Q: What does r2SCAN+U give for CuMg12Ni4ScO18 [P4/nmm]?
A: The elastic shear modulus is 111 GPa and the E is 275 GPa.

Task: estimate the r²SCAN result for YNi4Ru [Cmmm].
Answer: elastic shear modulus 70 GPa and E 184 GPa

Q: What does r2SCAN+rVV10 give for MgZnAs2 [P21/c]?
A: The elastic shear modulus is 32 GPa and the E is 83 GPa.

Task: estimate the r²SCAN result for Ni9Ir2Zn [P-3m1].
Answer: elastic shear modulus 101 GPa and E 262 GPa

Q: What does r²SCAN give for Ti2WN4 [Cmmm]?
A: The elastic shear modulus is 156 GPa and the E is 381 GPa.

Q: What does r2SCAN+rVV10 give for Bi3SbSe6 [Pmc21]?
A: The elastic shear modulus is 12 GPa and the E is 33 GPa.

Q: What does r²SCAN give for Mg4Ti3O10 [C2]?
A: The elastic shear modulus is 67 GPa and the E is 176 GPa.

Task: estimate the r²SCAN result for ScFe6Sn5Ge [P-6m2].
Answer: elastic shear modulus 66 GPa and E 164 GPa

Task: estimate the r²SCAN result for Ca3Zn2Ge3 [Cmcm].
Answer: elastic shear modulus 42 GPa and E 101 GPa

Task: estimate the r2SCAN+rVV10 result for Na2TlPt3Ir3B7N7Te12 [P3].
Answer: elastic shear modulus 24 GPa and E 63 GPa

Q: What does r2SCAN+rVV10 give for BiScSnO6 [P321]?
A: The elastic shear modulus is 76 GPa and the E is 198 GPa.

Task: estimate the r2SCAN+rVV10 result for MnV4O8(AsO4)3 [P-4].
Answer: elastic shear modulus 44 GPa and E 103 GPa